Formula  Case  Functional  Remark  Result
clean β-Si3N4(0001) surface  Al atom (bonded to 3 N of the surface) of reacted AlMe2Cl (split into Al (on N), 2 × CH3 (on Si) and Cl (on Si)), coverage 0.67 per nm²  HSE06 ΔSCF on r²SCAN+rVV10 geometries  not checked against measurements; the surface is metastable, as it has a lower form; other products may be lower  shift in Al 2p3/2 binding energy from that of Al bonded to 2 C and Cl in gas-phase dimethylaluminum chloride (DMAC) -0.05 eV
bare AlN(10-10)  surface Al atom (bonded to 3 N, and to C of the adsorbate; 0.1 Å above the adsorbate-free surface's top heavy atom; one of 2 alike) beside reacted GaMe3 (split into CH3Ga (on Al and N) and 2 × CH3 (on Al)), coverage 1.08 per nm²  r²SCAN ΔSCF on r²SCAN+rVV10 geometries  its lab check passed, but had no case like this; other products may be lower  XPS chemical shift of Al 2p3/2 from the substrate component -0.04 eV; initial-state contribution to the substrate-referenced aluminum 2p3/2 binding-energy shift -0.15 eV; relaxation contribution to the Al 2p3/2 chemical shift with respect to the substrate peak 0.11 eV
clean (110) surface of RuAl  Al atom (in AlCl2; bonded to 2 Cl, and to 2 Ru of the surface) of reacted AlCl3 (split into AlCl2 (on Ru) and Cl (on Al and Ru)), coverage 1.00 per nm²  RPBE ΔSCF on r²SCAN+rVV10 geometries  not checked against measurements; other products may be lower  Al 2p3/2 BE shift from Al with 3 bonded Cl neighbors in AlCl3 vapor (WF of the adsorbate-free surface added) -4.49 eV
clean (110) surface of NiAl  Al atom (bonded to 3 N, and to Ni of the surface) of intact adsorbed Al(NMe2)3, coverage 1.08 per nm²  RPBE ΔSCF on r²SCAN+rVV10 geometries  its lab check passed, but had no case like this  XPS chemical shift of Al 2p3/2 from the substrate component 0.49 eV
amorphous Al2O3 with 7.2 F per nm²  surface Al atom (bonded to F and 4 O, and to S of the adsorbate; 1.8 Å below the adsorbate-free surface's top heavy atom) beside intact adsorbed H2S, coverage 0.90 per nm²  r²SCAN ΔSCF on r²SCAN+rVV10 geometries  its lab check passed, but had no case like this; one small patch, and a learned potential made the glass; the surface is metastable, as it has a lower form; a bond of the surface opens  XPS chemical shift of Al 2p3/2 from the substrate component 0.56 eV; initial-state contribution to the substrate-referenced aluminum 2p3/2 binding-energy shift 0.55 eV; relaxation contribution to the Al 2p3/2 chemical shift with respect to the substrate peak 0.01 eV
gaseous trimethoxoaluminium (Al(OMe)3)  Al atom (bonded to 3 O), isolated molecule  r²SCAN ΔSCF on r²SCAN+rVV10 geometries  its lab check passed, but lacked some of these elements  ΔEB(Al 2p3/2) relative to Al bound to 3 Cl in AlCl3(g) -2.39 eV; initial-state contribution to the Al 2p3/2 core-level shift relative to Al bonded to 3 Cl in gas-phase AlCl3 -2.79 eV; final-state component ΔE_final of the Al 2p3/2 shift from Al bonded to 3 Cl in AlCl3 gas 0.40 eV